Simulation summary

| formula | space group | case | functional | ionisation energy [eV] |
|---|---|---|---|---|
| K2CdSiTe4 | I-42m | (100) surface, 4.2 Å film | r²SCAN | 5.35 |
| orthorhombic LiBi3O4At2 | Amm2 | (110) surface, slab thickness = 7.9 Å | HISS | 4.99 |
| FeP4 | C2221 | (110) surface, 8.9 Å film | r²SCAN | 5.50 |
| tetragonal Li4UO5 | I4/m | (110) surface, slab thickness = 14.2 Å | r²SCAN | 5.67 |
| Ca2CuFeO3S | - | (100) surface slab, thickness ≈ 8 Å | HSE06 | 4.06 |
| CaAuSb | P63mc | (11-20) surface, 4.6 Å film | rVV10 | 3.89 |
| orthorhombic Cu2SiS3 | Cmc21 | (110) surface, slab thickness = 10.9 Å | HSE06 | 6.04 |
| tetragonal ordered InP0.4As0.6 | I-4m2 | (100) surface, slab thickness = 6.4 Å | r2SCAN+D4 | 5.17 |
| trigonal CaZnO2 | P3121 | (10-10) surface, slab thickness = 6.3 Å | HSE06 | 5.64 |
| tetragonal LaVO4 | P4/nbm | (100) surface, slab thickness = 5.7 Å | HSE06 | 8.08 |
| tetragonal K3NiO2 | P42/mnm | (100) surface, slab thickness = 6.0 Å | HSE06 | 2.80 |
| Mg2Zn3SSe4 | Cm | (010) surface, 6.0 Å film | PBEsol | 5.85 |
| InSiS3 | - | atomically thin sheet | PBEsol | 5.99 |
| 16H polytype of CdI2 | P63mc | atomically thin sheet, layer count 3 | rVV10 | 6.38 |
| Ba4P2O | Cmce | (110) surface, 6.5 Å film | HISS+SOC | 2.83 |
| trigonal K3Cl2I | P-3m1 | (11-20) surface, slab thickness = 4.6 Å | HLE16 | 6.55 |